Calculated properties

| compound | system | functional | remark | quadrupole coupling C_Q of ¹⁷O [MHz] | field-gradient asymmetry η |
|---|---|---|---|---|---|
| amorphous InGaZnO4 of low density (5.53 g/cm³) | O atom (bonded to 3 In and 1 Ga; 2.68 Å from the defect) at interstitial H (charge -1; as H on metal; nearest metals In at 2.0 Å, In at 2.0 Å, Zn at 2.4 Å, Zn at 2.9 Å and In at 3.1 Å) | r²SCAN | such values missed their lab check; a learned potential made the glass; usually not the lowest form at this charge | -2.33 | 0.29 |